According to PBEsol on HSE06 bands+SOC, Mg2SSe (P-4m2) has an isotropic average of the electron mobility at T = 300 K of 239.6 cm2/V·s, an electron mobility (⊥ c, 300 K) of 237.4 cm2/V·s, a c-axis component of the electron mobility tensor at 300 K of 244.1 cm2/V·s, a direction-averaged hole drift mobility at 300 K of 14.34 cm2/V·s, a μh in the basal plane at 300 K of 16.98 cm2/V·s and a μh along c at 300 K of 9.042 cm2/V·s.
According to TASK, Au2CdSiSe3Te (Cm) has an electron effective mass m* of 0.14 m₀.
At the WC level, Y2SSe2 (Immm) shows a cell volume per atom of 26.8 Å^3/atom.
At the DFT (PBEsol) level, TaNbWCu3 (Pm) shows a B0 of 208 GPa.